monoclinic hafnia (P2₁/c, No. 14), S–vacancy complex (S_O–V_Hf), charge-state-specific ground-state geometry; HSE06 hybrid DFT (remark: not checked against measurements); dE_f/dε_∥ ((001) biaxial strain, tension positive, charge state -4, E_F = E_VBM) -350 meV/%; first derivative of the defect formation energy with respect to tensile strain, [100] uniaxial stress, q = -4, Fermi level pinned at the top of the valence band -170 meV/%
ordered Hf₀.₅Zr₀.₅O₂ (Pc, No. 7), C–Y complex (C_O–Y_Zr), ordered alloy, lowest-energy configuration for each charge state; DD-r²SCAN (remark: the supercell may bias an open shell's anisotropy; not checked against measurements); dE_f/dε_∥ ((001) biaxial strain, tension positive, charge state +2, E_F = E_VBM) -215 meV/%; first derivative of the defect formation energy with respect to tensile strain, [100] uniaxial stress, q = +2, Fermi level pinned at the top of the valence band -66 meV/%
CaF2 (Fm-3m), La on Ca's site next to Na on Ca's site, in its lowest form at each charge; r2SCAN meta-GGA (remark: the supercell may bias an open shell's anisotropy; not checked against measurements); lower bound over defect orientations of the formation energy change per unit tensile biaxial strain in the (001) plane, charge -1, Fermi level at VBM -146 meV/%; maximum dE_f/dε over defect orientations for biaxial tensile strain in the (001) plane, q = -1, E_F at the VBM -116 meV/%; strain sensitivity of the defect formation energy under [110] uniaxial tensile stress, signed minimum over orientations (q = -1, Fermi level at VBM) -46 meV/%; maximum strain derivative of the defect formation energy over orientations, uniaxial tension along [110], charge state -1, Fermi level at the VBM -27 meV/%
sinoite (disilicon dinitride oxide), C–N complex (C_N–N_O), charge-state-specific ground-state geometry; r2SCAN meta-GGA (remark: the supercell may bias an open shell's anisotropy; not checked against measurements); dE_f/dε_∥ ((001) biaxial strain, tension positive, charge state +1, E_F = E_VBM) 139 meV/%; first derivative of the defect formation energy with respect to tensile strain, [100] uniaxial stress, q = +1, Fermi level pinned at the top of the valence band 131 meV/%
monoclinic zirconium dioxide (P2₁/c, No. 14), N–Sc complex (N_O–Sc_Zr), charge-state-specific ground-state geometry; DD-r²SCAN (remark: the supercell may bias an open shell's anisotropy; not checked against measurements); dE_f/dε_∥ ((001) biaxial strain, tension positive, charge state +1, E_F = E_VBM) -7 meV/%; first derivative of the defect formation energy with respect to tensile strain, [100] uniaxial stress, q = +1, Fermi level pinned at the top of the valence band -27 meV/%
rutile SnO2 (P42/mnm), Ga on Sn's site next to Sb on Sn's site, in its lowest form at each charge; HSEsol (remark: the pair may not be bound; the supercell may bias an open shell's anisotropy; not checked against measurements); dE_f/dε_∥ ((001) biaxial strain, tension positive, charge state +2, E_F = E_VBM) 63 meV/%; first derivative of the defect formation energy with respect to tensile strain, [100] uniaxial stress, q = +2, Fermi level pinned at the top of the valence band 12 meV/%
bixbyite indium(III) oxide, Zn–H complex (Zn_In–Hᵢ), charge-state-specific ground-state geometry; HSEsol (remark: the supercell may bias an open shell's anisotropy; not checked against measurements); lower bound over defect orientations of the formation energy change per unit tensile biaxial strain in the (001) plane, charge +1, Fermi level at VBM -32 meV/%; maximum dE_f/dε over defect orientations for biaxial tensile strain in the (001) plane, q = +1, E_F at the VBM 61 meV/%; strain sensitivity of the defect formation energy under [110] uniaxial tensile stress, signed minimum over orientations (q = +1, Fermi level at VBM) -19 meV/%; maximum strain derivative of the defect formation energy over orientations, uniaxial tension along [110], charge state +1, Fermi level at the VBM 38 meV/%
cubic scandia, Mg–N complex (Mg_Sc–N_O), charge-state-specific ground-state geometry; HSE06 hybrid DFT (remark: the supercell may bias an open shell's anisotropy; not checked against measurements); lower bound over defect orientations of the formation energy change per unit tensile biaxial strain in the (001) plane, charge +3, Fermi level at VBM -128 meV/%; maximum dE_f/dε over defect orientations for biaxial tensile strain in the (001) plane, q = +3, E_F at the VBM -89 meV/%; strain sensitivity of the defect formation energy under [110] uniaxial tensile stress, signed minimum over orientations (q = +3, Fermi level at VBM) -81 meV/%; maximum strain derivative of the defect formation energy over orientations, uniaxial tension along [110], charge state +3, Fermi level at the VBM -17 meV/%
quartz (silica) (P3₂21, No. 154), Zr–O complex (Zr_Si–Oᵢ), charge-state-specific ground-state geometry; r2SCAN meta-GGA (remark: the supercell may bias an open shell's anisotropy; not checked against measurements); dE_f/dε_∥ ((001) biaxial strain, tension positive, charge state -1, E_F = E_VBM) -137 meV/%; strain sensitivity of the defect formation energy under [100] uniaxial tensile stress, signed minimum over orientations (q = -1, Fermi level at VBM) -105 meV/%; maximum strain derivative of the defect formation energy over orientations, uniaxial tension along [100], charge state -1, Fermi level at the VBM -5 meV/%
β-Ga2O3 (C2/m), Be on Ga's site next to Ti on Ga's site, in its lowest form at each charge; HSE06 hybrid DFT (remark: the supercell may bias an open shell's anisotropy; not checked against measurements); dE_f/dε_∥ ((001) biaxial strain, tension positive, charge state -1, E_F = E_VBM) 49 meV/%; first derivative of the defect formation energy with respect to tensile strain, [100] uniaxial stress, q = -1, Fermi level pinned at the top of the valence band 7 meV/%
rutile germania (P4₂/mnm, No. 136), Cd on the Ge site, charge-state-specific ground-state geometry; HSE06 hybrid DFT (remark: the supercell may bias an open shell's anisotropy; not checked against measurements); formation energy sensitivity to equibiaxial tensile strain in the (001) plane for the defect with charge 0, ∂E_form/∂ε -145 meV/%; dE_f/dε (uniaxial stress ∥ [100], tensile ε > 0, q = 0) -40 meV/%
θ-aluminum oxide, F–Hf complex (F_O–Hf_Al), charge-state-specific ground-state geometry; r2SCAN meta-GGA (remark: the supercell may bias an open shell's anisotropy; not checked against measurements); dE_f/dε_∥ ((001) biaxial strain, tension positive, charge state -1, E_F = E_VBM) -275 meV/%; first derivative of the defect formation energy with respect to tensile strain, [100] uniaxial stress, q = -1, Fermi level pinned at the top of the valence band -94 meV/%
Cu2O (Pn-3m), Na on Cu's site next to interstitial H, in its lowest form at each charge; HSE06 hybrid DFT (remark: not checked against measurements); lower bound over defect orientations of the formation energy change per unit tensile biaxial strain in the (001) plane, charge +1, Fermi level at VBM -55 meV/%; maximum dE_f/dε over defect orientations for biaxial tensile strain in the (001) plane, q = +1, E_F at the VBM -7 meV/%; strain sensitivity of the defect formation energy under [110] uniaxial tensile stress, signed minimum over orientations (q = +1, Fermi level at VBM) -39 meV/%; maximum strain derivative of the defect formation energy over orientations, uniaxial tension along [110], charge state +1, Fermi level at the VBM 2 meV/%
cubic yttria (Ia3̄, No. 206), Al–Zr complex (Al_Y–Zr_Y), charge-state-specific ground-state geometry; HSE06 hybrid DFT (remark: the supercell may bias an open shell's anisotropy; unreliable, as a carrier is only weakly bound; not checked against measurements); (dE_f/dε_∥)_min over orientations, (001) biaxial strain, tension positive, q = 0 54 meV/%; (dE_f/dε_∥)_max over orientations, (001) biaxial strain, tension positive, q = 0 209 meV/%; strain derivative of the defect formation energy for uniaxial stress along [110] (tensile strain positive), charge state 0, minimum over defect orientations -27 meV/%; rate of change of the formation energy with uniaxial-stress tensile strain along [110], q = 0, highest value over orientations 131 meV/%
HfSiO4 (I41/amd), B on Si's site next to Ti on Hf's site, in its lowest form at each charge; r2SCAN meta-GGA (remark: the pair may not be bound; the supercell may bias an open shell's anisotropy; not checked against measurements); dE_f/dε_∥ ((001) biaxial strain, tension positive, charge state -2, E_F = E_VBM) 72 meV/%; strain sensitivity of the defect formation energy under [100] uniaxial tensile stress, signed minimum over orientations (q = -2, Fermi level at VBM) 28 meV/%; maximum strain derivative of the defect formation energy over orientations, uniaxial tension along [100], charge state -2, Fermi level at the VBM 40 meV/%
magnesium oxide (MgO) (Fm3̄m, No. 225), B–Sc complex (B_Mg–Sc_Mg), charge-state-specific ground-state geometry; HSE06 hybrid DFT (remark: the supercell may bias an open shell's anisotropy; not checked against measurements); lower bound over defect orientations of the formation energy change per unit tensile biaxial strain in the (001) plane, charge +1, Fermi level at VBM -89 meV/%; maximum dE_f/dε over defect orientations for biaxial tensile strain in the (001) plane, q = +1, E_F at the VBM -69 meV/%; strain sensitivity of the defect formation energy under [110] uniaxial tensile stress, signed minimum over orientations (q = +1, Fermi level at VBM) -74 meV/%; maximum strain derivative of the defect formation energy over orientations, uniaxial tension along [110], charge state +1, Fermi level at the VBM -10 meV/%